DFT results

compound & system & theory & remark & ΔE$_{bulk}$ of the parent crystal at the same strain vs. the strain-free m-phase (P21/c) [meV per cation] \\
\hline
t-Hf$_{0.5}$Zr$_{0.5}$O$_{2}$ (110) slab in vacuum (P42/nmc, 6 cation layers) & indexed on a 3.6 × 3.6 × 5.2 Å cell, Hf and Zr in alternate planes, at -1.5% biaxial strain, bare & one-shot HSE06 on r2SCAN+rVV10 orbitals and geometries & not checked against measurements & 146.9 \\
vacuum-separated ZrO$_{2}$ (010) slab containing 6 cation planes and constructed from the non-centrosymmetric orthorhombic structure (space group Pca2_1) & polar axis c, at +3% biaxial strain, bare & r2SCAN+rVV10 & not checked against measurements & 101.2 \\
a free-standing (100) film of 8 cation layers cut from tetragonal (P42/nmc) HfO2 & indexed on a 3.6 × 3.6 × 5.2 Å cell, at -1.5% biaxial strain, bare & r2SCAN+rVV10 & not checked against measurements & 143.3 \\